O vacancy with added 2 H near the interface of amorphous Al2O3 on ZnO(11-20), located in ZnO, interface 1 at a distance of 0.5 Å | TASK (remark: one site in one model; shallow levels aren't counted; the passivant doesn't stay bonded at the defect; a nearby site is lower; a lower state of another sort isn't counted) | stable charge with the Fermi level at the VBM of ZnO 4 e | stable charge with the Fermi level at the CBM of ZnO 2 e